Computed values

DFT-PBEsol predicts that Al1 Fe3 In1 Si3 [P-1, No. 2] (under biaxial strain of -2% in the (001) plane) has a mean in-plane normal stress in the tension-positive convention of -7.513 GPa.
r²SCAN+D3(BJ) gives C8 O4 Se2 [Pca21, No. 29] (using the C8O4S2 cell parameters) a computed band-gap energy of 1.41 eV.
HSE06+D3 predicts that Ge2 S1 Se5 Sn1 [Cm, No. 8] (under biaxial strain of +2.4% in the (001) plane) has an average volume per atom of 24.6 Å³/atom.
DFT-PBEsol gives Mn12 Si5 [R32, No. 155] an average volume per atom of 11.3 Å³/atom.
PET-MAD-S 1.6 (machine-learned potential) gives Co1 Sn4 [P4/nbm, No. 125] (under biaxial strain of +0.5% in the (001) plane) an average volume per atom of 22.9 Å³/atom.
optB88-vdW predicts that Hf1 Ir2 Sc1 [Fm-3m, No. 225] has an average volume per atom of 17.2 Å³/atom.
DFT-r2SCAN gives Ag1 S1 [C2/c, No. 15] an average volume per atom of 19.9 Å³/atom.
PET-MAD-S 1.6 (machine-learned potential) gives Cu2 Ge1 S1 Te3 Zn1 [Aem2, No. 39] a bulk modulus B_0 of 56 GPa.
DFT (LDA) gives Al1 Ga1 K2 S4 [C2, No. 5] a computed band-gap energy of 3.09 eV.
DFT-r2SCAN gives C54 RuAl2 (under biaxial strain of +2% in the (001) plane) an average volume per atom of 14.2 Å³/atom.
DFT-HSE06 gives Cr1 Rh2 Sn1 [I4/mmm, No. 139] a max. atomic spin moment m_s of 3.376 μ_B.
r²SCAN+D3(BJ) predicts that C12H8AuN5O3 [C2, No. 5] (under biaxial strain of +1.5% in the (001) plane) has an average volume per atom of 11.5 Å³/atom.